HSE run on As3PSc8Se4 (R-3m) finished: theoretical band gap = 0.00 eV
HSE run on BaGe3Rh (I4mm), (100) facet, slab thickness = 11.3 Å finished: theoretical band gap = 0.00 eV